## cubic Zn₃MnSe₄ (space group P-43m, no. 215)
r2SCAN results
remark: without LO-TO splitting
top zone-centre optical mode: 227 1/cm

## orthorhombic Pd₂In (space group Pnma, no. 62)
r2SCAN results
remark: without LO-TO splitting
top zone-centre optical mode: 196 1/cm

## trigonal BaMoSbO₆ (space group P312, no. 149)
r²SCAN+U results
remark: without LO-TO splitting
top zone-centre optical mode: 695 1/cm

## Bi2SiO5 (space group Cmc21)
r2SCAN results
remark: without LO-TO splitting
top zone-centre optical mode: 1031 1/cm

## orthorhombic CaGd₂O₄ (space group Cmcm, no. 63)
r2SCAN results
remark: has imaginary modes; without LO-TO splitting
top zone-centre optical mode: 580 1/cm

## tetragonal CaPd₂F₁₁ (space group I4/mcm, no. 140)
r2SCAN results
remark: has imaginary modes; without LO-TO splitting
top zone-centre optical mode: 698 1/cm

## YFeF6 (space group Fm-3m)
r²SCAN+U results
remark: has imaginary modes; without LO-TO splitting
top zone-centre optical mode: 635 1/cm

## monoclinic SnPO₃F (tin(II) monofluorophosphate) (space group P2₁/c, no. 14)
r²SCAN+rVV10 results
remark: without LO-TO splitting
top zone-centre optical mode: 1187 1/cm

## monoclinic Ca₂InMoO₆ (space group P2₁/c, no. 14)
r²SCAN+U results
remark: without LO-TO splitting
top zone-centre optical mode: 764 1/cm

## cubic Zr₆Rh₇Al₁₆ (space group Fm-3m, no. 225)
r2SCAN results
remark: has imaginary modes; without LO-TO splitting
top zone-centre optical mode: 385 1/cm

## orthorhombic Ag₂CdSiTe₂Se₂ (space group Fmm2, no. 42)
r²SCAN+rVV10 results
remark: without LO-TO splitting
top zone-centre optical mode: 380 1/cm

## LiMnVF6 (space group P42nm)
PBEsol+U results
remark: without LO-TO splitting
top zone-centre optical mode: 592 1/cm

## orthorhombic CoGe₂ (cobalt digermanide) (space group Cmce, no. 64)
r2SCAN results
remark: without LO-TO splitting
top zone-centre optical mode: 294 1/cm

## PbTaF7 (space group P21/m)
r2SCAN results
remark: without LO-TO splitting
top zone-centre optical mode: 656 1/cm

## rhombohedral ordered Mg₀.₅Cd₀.₅Te (space group R3m, no. 160)
r²SCAN+rVV10 results
remark: without LO-TO splitting
top zone-centre optical mode: 254 1/cm

## RbVBr3 (space group P63cm)
r²SCAN+U+rVV10 results
remark: without LO-TO splitting
top zone-centre optical mode: 257 1/cm

## rhombohedral FePdF₆ (space group R-3, no. 148)
r²SCAN+U results
remark: without LO-TO splitting
top zone-centre optical mode: 577 1/cm

## orthorhombic ZnMnCrS₄ (space group Imma, no. 74)
r2SCAN results
remark: without LO-TO splitting
top zone-centre optical mode: 376 1/cm

## monoclinic Cu₃Mo₂O₁₀ (space group P2₁/c, no. 14)
r2SCAN results
remark: without LO-TO splitting
top zone-centre optical mode: 976 1/cm

## trigonal Sr₃Mn₂TaO₉ (space group P-3m1, no. 164)
r²SCAN+U results
remark: without LO-TO splitting
top zone-centre optical mode: 865 1/cm

## monoclinic K₃LiIrO₄ (space group C2/c, no. 15)
r2SCAN results
remark: without LO-TO splitting
top zone-centre optical mode: 711 1/cm

## monoclinic Ca₂InRuO₆ (space group C2/m, no. 12)
r2SCAN results
remark: without LO-TO splitting
top zone-centre optical mode: 755 1/cm

## hexagonal CaSn₂P₂ (space group P6₃/mmc, no. 194)
r²SCAN+rVV10 results
remark: has imaginary modes; without LO-TO splitting
top zone-centre optical mode: 333 1/cm

## sodalite-type Mg₄P₆N₁₂S
r2SCAN results
remark: without LO-TO splitting
top zone-centre optical mode: 1165 1/cm